Task: estimate the transition-state theory on HSE06-D3(BJ)//r2SCAN+rVV10 result for the reaction N-SiH2(NEt2)* + N → N-SiH2(NEtCHMe)* + NH (hydrogen abstraction by a radical; following N-H* + SiH2(NEt2)2 → N-SiH2(NEt2)* + HNEt2; the grafted Si is bonded to one NH of the surface) on β-Si3N4(0001) with 6.0 NH2 and 6.0 NH per nm² (1.50 nm² cell) (remark: not checked against measurements).
Answer: log10 of the reaction rate per free site (s⁻¹) from the gas phase at 1 Torr and 100 °C 0.8, log10 of the reaction rate per free site (s⁻¹) from the gas phase at 1 Torr and 200 °C 1.7, log10 of the reaction rate per free site (s⁻¹) from the gas phase at 1 Torr and 300 °C 2.3 and log10 of the reaction rate per free site (s⁻¹) from the gas phase at 1 Torr and 400 °C 2.8

Task: estimate the PBE0-D3(BJ)//ωB97X-D3(BJ) result for the gas-phase dissociative electron attachment e⁻ + ZnEt(nBu) → Zn(nBu)⁻ + C2H5 (remark: not checked against measurements).
Answer: thermodynamic threshold energy at 0 K 1.99 eV

Q: What does ωB97M-V/SMD//B3LYP-D4 give for aqueous In-P scission with OH⁻ as the etching species (InCl<sub>2</sub>(H<sub>2</sub>O)-PH<sub>2</sub> cluster for InP) (3 additional explicit water molecules, 1 M etchant, hydrolysis) (remark: this method missed its lab check; the metal has fewer neighbors than in many solids, so may react far more easily than its film; the metal may hold too few waters; ωB97M-V's barriers on metals are below measured ones)?
A: The Gibbs energy of activation at 25 °C taken as the largest increase from the reactants or any preceding minimum is 101.6 kJ/mol and the log10 of the per-bond transition state theory rate in s⁻¹ at 25 °C in 1 M etchant is -5.0.

Task: estimate the r2SCAN+rVV10 result for a freestanding (111)-oriented ZrO<sub>2</sub> thin film 5 cation layers thick, cut from the ferroelectric orthorhombic Pca2_1 phase (peroxide-type oxygen adsorption on both sides, 4 O per side per 46 Å² cell, polar c-axis) (remark: not checked against measurements; the k-mesh can miss a band edge).
Answer: ionization potential (IP) on the positive-polarization side 6.44 eV, ionization energy of the negative polar surface 7.66 eV, χ (P⁺ surface) 4.16 eV, EA of the negatively polarized surface 5.38 eV and calculated energy gap (counting any surface states) 2.27 eV

Task: estimate the r2SCAN+rVV10 result for wurtzite AlN alloyed with Be and Zr at 4.17% and 4.17% of the cation sites, respectively (stress-free, Al<sub>44</sub>Be<sub>2</sub>Zr<sub>2</sub>N<sub>48</sub> SQS supercell, one configuration).
Answer: mass per unit volume 3.408 g/cm³, effective polar-mode frequency perpendicular to the c-axis 653 1/cm and effective polar-mode frequency along the c-axis 591 1/cm

Q: What does r2SCAN+rVV10//rev-vdW-DF2 give for the reaction Ir(EtCp)(chd)(g) + 13 NH3(g) → Ir(s) + 13 HCN(g) + 43/2 H2(g) (chd: 1,3-cyclohexadiene) (remark: this method missed its lab check, putting depositions too far uphill)?
A: The ΔE<sub>el</sub> for the reaction is 30.72 eV, the ΔG at 200 °C with each gas at 1 bar is 12.48 eV, the ΔG at 300 °C with each gas at 1 bar is 9.72 eV and the ΔG at 400 °C with each gas at 1 bar is 6.90 eV.

Q: What does LAK on r2SCAN geometries give for a Ga atom (neighbours O at 1.88, 1.91, 1.93 and 2.09 Å; H at 1.69 Å; nearest metal Ga at 2.84 Å; 1.69 Å from the defect) at an O vacancy holding one H (charge 0; as H on metal; the missing O was bonded to 3 Ga; nearest metals Ga at 1.6 Å, Ga at 1.8 Å, Ga at 2.0 Å, Ga at 3.2 Å and Ga at 3.4 Å) in Ga<sub>2</sub>O<sub>3</sub> with an amorphous structure (remark: a learned potential made the glass; this form is never the stable one in HSE06)?
A: The integrated s spin density within the atom's PAW sphere is 0.052 electrons, the on-site p spin magnetisation within the PAW radius is 0.051 electrons and the d-projected spin population within the atomic PAW sphere is 0.009 electrons.

Q: What does r2SCAN+rVV10//rev-vdW-DF2 give for the reaction CH3C(CH2)C(CH3)CH3* → dmbd* + H* on Ru(0001) (dmbd: 2,3-dimethylbutadiene) (remark: not checked against measurements)?
A: The reaction energy with each species adsorbed separately is -0.68 eV.

Task: estimate the transition-state theory on optB88-vdW//r2SCAN+rVV10 result for the reaction O-[C3H9Si]* + MoO2Cl2 → O-MoOCl2(O[C3H9Si])* at a full inhibitor layer of (dimethylamino)trimethylsilane (bound by SiMe3(NMe2) + H* → SiC3H9* + C2H7N; 2.5 per nm²) on amorphous Si2N2O with 1.7 NH2, 3.4 OH and 3.4 NH per nm² (1.18 nm² cell, gas at 10 Pa) (remark: not checked against measurements; its edge-sharing tetrahedra may be unusually reactive; one patch of a glass that a learned potential made; the product can fall back, so it assumes a further step that takes 1 s; the slab has a lower form; with estimated vibrations).
Answer: log10(net TOF / s⁻¹) at 250 °C, without competing reactions -13.9, log10(net TOF / s⁻¹) at 400 °C, without competing reactions -12.6 and log10(net TOF / s⁻¹) at 550 °C, without competing reactions -12.9

Q: What does ωB97M-V/SMD//B3LYP-D4 give for the attack of aqueous HF<sub>2</sub>⁻ on the SiGe cluster model SiH<sub>2</sub>(OH)-Si(SiH<sub>3</sub>)<sub>2</sub>GeH<sub>3</sub> with cleavage of the Si–Si bond (3 added explicit waters, c(etchant) = 1 mol/L, along the associative path) (remark: this method missed its lab check)?
A: The electronic energy of the fourth transition state (hydrogen transfer) relative to the isolated reactants is -17.3 kJ/mol and the relative electronic energy of the product complex (separated reactants set to zero) is -164.0 kJ/mol.

Task: estimate the HSE06 result for O vacancy near the amorphous Al<sub>2</sub>O<sub>3</sub>/amorphous InGaZn<sub>4</sub>O<sub>7</sub> interface (1.4 Å into the amorphous InGaZn4O7 from interface 2, total charge 0, reaction: the O vacancy + H2 → 2 H on its cations) (remark: one path at one site in one model; not checked against measurements).
Answer: backward barrier 1.29 eV

Q: What does PBE0-D3(BJ)//ωB97X-D3(BJ) give for the gas-phase DEA channel Ta(NH<sub>2</sub>) + e⁻ → Ta⁻ + NH<sub>2</sub> (remark: not checked against measurements; an atom's spin-orbit lowering may be too small)?
A: The thermodynamic threshold energy at 0 K is 3.84 eV.

Q: What does r2SCAN give for Fe substituting for Hf (FeHf) in monoclinic HfO<sub>2</sub> in No. 14 (total magnetic moment 5 μB for q = -1 and 4 μB for q = -2) (remark: such barriers missed their lab check, and real ones can be far lower)?
A: The classical electron trapping barrier from configuration-coordinate potential energy curves, defect charge -1 before capture is 0.14 eV and the Marcus barrier for conduction-band electron capture by the -1 charge state is 0.13 eV.

Task: estimate the rev-vdW-DF2//r2SCAN+rVV10 result for tetraisopropoxohafnium adsorbed on W (110), bare (1.48 nm² supercell) (remark: this method missed its lab check on desorption).
Answer: E<sub>ads</sub> of the molecule (negative = bound) -3.39 eV

Q: What does LAK + Landauer transport give for the Si-terminated fluorite CoSi2(111) / about 10 Å of melt-quenched TaN / Si-terminated fluorite CoSi2(111) junction (lowest-energy of 3 small samples, listed bottom to top, close-packed rows parallel, both leads aligned) (remark: the same calculation in r2SCAN missed its lab check on sharp joins of pure metals; a learned potential made the glass)?
A: The areal resistance is 5.00 fΩ m², the mean electron reflectivity is 80.4 % and the Landauer–Büttiker conductance per unit area is 0.1607 ×10¹⁵ S/m².

Task: estimate the optB88-vdW//rev-vdW-DF2 result for CH<sub>2</sub>NC adsorbate on Mo<sub>5</sub>Si<sub>3</sub>(110), Si-terminated (remark: the same calculation in rev-vdW-DF2 missed its lab check).
Answer: formation energy (gas-phase references: CH<sub>4</sub>, NH<sub>3</sub>, H<sub>2</sub>) 2.91 eV

Task: estimate the r2SCAN result for an O atom (bonded to 1 In, 1 Ga and 1 Zn; 3.17 Å from the defect) at an O vacancy (charge 0; the missing O was bonded to 1 In and 3 Zn; nearest metals In at 1.6 Å, Zn at 1.8 Å, Zn at 2.2 Å, Zn at 2.6 Å and In at 3.2 Å) in InGaZnO<sub>4</sub> with an amorphous structure (remark: not checked against measurements; a learned potential made the glass; with the core hole its sign may differ).
Answer: initial-state contribution to the O 1s binding energy shift from the average over O atoms in the defect-free film -0.59 eV and defect-induced initial-state shift in the O 1s binding energy of the same atom -0.01 eV

Q: What does r2SCAN+rVV10//rev-vdW-DF2 give for solid Rh(C6H10)(C5H5) (C6H10 has SMILES C=CCCC=C) (molecular crystal, space group Pc, 2 formula units per primitive cell, hypothetical packing copied from the Co analogue, an ordered model of a disordered crystal) (remark: the same calculation in rev-vdW-DF2 missed its lab check on differences between like compounds)?
A: The vibrationless sublimation energy Δ<sub>sub</sub>E at 0 K is 93.9 kJ/mol and the estimated sublimation enthalpy ΔH<sub>sub</sub> at 298 K (static ΔE<sub>sub</sub> − 2RT) is 89.0 kJ/mol.

Q: What does RPBE//r2SCAN+rVV10 give for the reaction O-AlEt2* + H → O-AlEt(CH2CH2)* + H2 (hydrogen abstraction by a radical; following O-H* + AlEt3 → O-AlEt2* + C2H6; the grafted Al is bonded to one O and one OH of the surface) on α-cristobalite SiO2(101) with 4.9 single silanols per nm² (1.63 nm² cell) (remark: not checked against measurements)?
A: The ΔE‡ relative to the adsorbed reactants is 0.03 eV, the transition state energy E<sub>TS</sub> referenced to the non-interacting reactants is 0.11 eV, the reverse barrier from the adsorbed products is 0.49 eV and the effective activation barrier E<sub>eff</sub> (maximum height of any state above any preceding state, desorption included) is 0.11 eV.

Task: estimate the ωB97M-V/C-PCM//B3LYP-D4 result for the aqueous cleavage of the Ge-H bond of Ge(SiH3)2F-H (a cluster model of SiGe) by HF2⁻ (3 further explicit waters, etchant at 1 mol/L, direct path with no adduct) (remark: this method missed its lab check).
Answer: ΔG of the reactant complex vs. separated reactants (25 °C) 14.1 kJ/mol, Gibbs energy of the transition state relative to the separated reactants (2 Ge-F bonds form, Ge-H breaks and H transfer, 25 °C) 123.1 kJ/mol and ΔG(separated reactants → product complex) at 25 °C -10.3 kJ/mol

Q: What does B2GP-PLYP-D3(BJ)//ωB97X-D3(BJ) give for the gas-phase dissociative ionization e⁻ + SiMe3(NHMe) → SiMe2(NHMe) + CH3⁺ + 2 e⁻ (remark: not checked against measurements)?
A: The thermodynamic threshold energy at 0 K is 13.56 eV.

Q: What does r2SCAN+rVV10//rev-vdW-DF2 give for SiH<sub>3</sub>N(CH<sub>3</sub>)<sub>2</sub>* on Si-terminated CoSi<sub>2</sub>(111) precovered with 16.1 Si*/nm² (surface cell area 1.12 nm²) (remark: the same calculation in rev-vdW-DF2 missed its lab check on clean surfaces)?
A: The adsorption energy ΔE<sub>ads</sub> (exothermic negative) is -1.00 eV and the ΔΔE_ads vs. clean surface (positive = weaker binding) is 0.15 eV.

Task: estimate the r2SCAN result for Ru in an interstitial position (Ru<sub>i</sub>) in Al<sub>3</sub>Ni<sub>2</sub> in No. 164 (remark: not checked against measurements).
Answer: defect formation energy relative to the lowest-energy Ru site at the Ni-rich limit where a native defect becomes spontaneous 0.00 eV, defect formation energy relative to the lowest-energy Ru site at the Al-rich limit where a native defect becomes spontaneous 0.12 eV and E<sub>f</sub> − E<sub>f</sub>,min for Ru sites at mid-range chemical potentials 0.00 eV

Task: estimate the rev-vdW-DF2 result for W(CH<sub>3</sub>)<sub>4</sub>* → W(CH<sub>3</sub>)<sub>3</sub>* + CH<sub>3</sub>* on Si-terminated tetragonal WSi<sub>2</sub>(112) (remark: this method missed its lab check; no saddle, as the path falls straight to the products).
Answer: E<sub>a</sub> along the proposed path (from the adsorbed reactant) 0.07 eV